Simulation summary

Calculations on P diffusion in bulk bcc Mo with DFT-r2SCAN (remark: this method missed its lab check) yield an energy penalty for substitutional occupancy by P relative to its most stable state there of 0.00 eV, a ΔE(P_Mo–V_Mo) vs. the lowest-energy P configuration there of 2.67 eV and an energy penalty for P as an interstitial or interstitialcy relative to its most stable state there of 3.84 eV.

With DFT-r2SCAN, we obtain for a nearest-neighbor B_Al–Ca_Al pair in wurtzite AlN (P63mc) (charge -1, atom: B with 3 N at 1.45 to 1.57 Å, part of the defect) a ground-state q_Bader(B) of 2.15 e.

Calculations on CHCCHCC* dissociation to CHCC* and CHC* on Al–Ir-terminated IrAl(110) with an adlayer of 15.6 Al atoms nm⁻² (cell cross-section 1.02 nm^2) with RPBE//rev-vdW-DF2 (remark: the surface itself rearranges; the barrier may be too high, as the path starts above the reactants' lowest state; the products may have a lower form, or attract) yield an E_TS − E(separately adsorbed products) of 0.71 eV.

With ωB97M-V//r²SCAN+rVV10, we obtain for the etch reaction MnCl2(s) + 2 THF(g) → MnCl2(THF)2(g) of MnCl2 in its bulk form (R-3m) (remark: only r2SCAN+rVV10 has a lab check's verdict) an overall reaction energy per removed atom of 0.44 eV.

Calculations on an O vacancy with added H (charge -1; 1.6 Å into the amorphous HfO2 from the interface; nearest its centre are H at 0.0 Å, Hf at 2.0 Å and Hf at 2.0 Å) in a stack of a-HfO2/a-SiO2 stack with PBEsol on HSE06 geometries (remark: atoms' shifts narrowly missed their lab check; one small model of the interface; includes a wider rearrangement of the stack; atoms move off their sites) yield an initial-state contribution to the defect-induced O 1s binding-energy shift of an atom 2.8 Å from the defect's center of -0.31 eV, an initial-state contribution to the defect-induced Si 2p binding-energy shift of an atom 2.8 Å from the defect's center of -1.07 eV, an initial-state contribution to the defect-induced Hf 4f binding-energy shift of an atom 3.3 Å from the defect's center of -0.45 eV, an initial-state contribution to the defect-induced O 1s binding-energy shift of an atom 3.3 Å from the defect's center of -0.29 eV, an initial-state contribution to the defect-induced O 1s binding-energy shift of an atom 3.5 Å from the defect's center of -0.31 eV and an initial-state contribution to the defect-induced O 1s binding-energy shift of an atom 3.6 Å from the defect's center of -0.61 eV.

Calculations on Ni_Mo defect 4.6 Å beneath the Si-terminated hexagonal MoSi2(10-11) surface with r²SCAN+rVV10 on rescaled rev-vdW-DF2 geometries (remark: the same calculation in rev-vdW-DF2 missed its lab check on pure metals) yield an energy change on replacing one Mo with Ni (solid Mo and ferromagnetic solid Ni reservoirs) of 1.84 eV.

With DFT-r2SCAN, we obtain for a nearest-neighbor B_Ga–Mn_Ga pair in wurtzite GaN (P63mc) (charge +1, C1 symmetry, local vibrational mode: the 6th highest of 10, mostly of atoms other than the defect's B, in a phonon gap) a fraction of the mode's kinetic energy on an N atom 1.67 Å from the defect's B (smaller fraction of 2 such atoms) of 0.06.

With r²SCAN+rVV10 on rescaled r²SCAN geometries, we obtain for the V_Si–O complex in TaSi2 (P6222) (O coordinated by 1 Si, vacancy formation energy included, O from H2O releasing H2, removed Si referenced to elemental Si) (remark: not checked against measurements) a dissolution energy neglecting zero-point vibrations of 2.67 eV and an impurity solution energy after r2SCAN zero-point correction of 2.45 eV.

With DFT-r2SCAN, we obtain for a Zn atom (bonded to 4 O; 3.29 Å from the defect) at an O vacancy with one H 3.8 Å away (charge -1; as H on metal; the missing O was bonded to 1 In, 1 Ga and 2 Zn; the metals nearest to the vacant site are Zn at 1.6 Å, In at 1.6 Å, Zn at 2.1 Å, Zn at 2.4 Å and Ga at 2.9 Å) in amorphous In-Ga-Zn oxide (In:Ga:Zn = 1:1:4) (remark: not checked against measurements; a learned potential made the glass; it may ionize in a larger cell; metals trap two of the electrons, and in HSE06 such forms are almost never as stable as charge +1; without the cell's charged background, about 0.2 eV higher per unit of positive charge; with the core hole its sign may differ) an initial-state contribution to the Zn 1s binding energy shift from the average over Zn atoms in the defect-free film of -0.36 eV and an initial-state ΔBE(Zn 1s) vs. the same atom without the defect of -0.04 eV.

With DFT-r2SCAN, we obtain for a Ga atom (with a share of the trapped electrons; neighbours O at 1.88, 1.88 and 1.99 Å; nearest metal Zn at 2.50 Å; 2.54 Å from the defect) at interstitial H (charge -1; as a hydroxyl; nearest metals Zn at 2.3 Å, Zn at 2.4 Å, Zn at 2.5 Å, Ga at 2.5 Å and Zn at 2.7 Å) in amorphous GaZnO_x (Ga/Zn = 1/5) (remark: not checked against measurements; a learned potential made the glass; metals trap two of the electrons, and in HSE06 such forms are almost never as stable as charge +1; includes a lasting rearrangement of the glass; without the cell's charged background, about 0.2 eV higher per unit of positive charge; with the core hole its sign may differ) an initial-state contribution to the Ga 1s binding energy shift from the average over Ga atoms in the defect-free film of 0.30 eV and an initial-state ΔBE(Ga 1s) vs. the same atom without the defect of 0.45 eV.

Calculations on the reaction SiH3Cl* → SiH3* + Cl* on Ni/Si-terminated NiSi(111) precovered with 1.9 (Cp) per nm² (1.54 nm² cell) with harmonic transition-state theory on rev-vdW-DF2 (remark: this method missed its lab check on clean surfaces' barriers) yield a log₁₀(k_−1/s⁻¹), reverse step, per site with θ = 1 for each reacting adsorbate, T = 300 °C of -1.4 and a log10 of the unblocked reaction probability per gas-surface encounter at 300 °C (no blocking by the layer) of -1.0.

With RPBE//rev-vdW-DF2, we obtain for the reaction Hf(NH2)CpCl* → HfCpCl* + NH2* on Hf/N-terminated HfN(100) (remark: this method puts whole depositions too far uphill) a ΔE_rxn (species adsorbed separately) of 0.57 eV.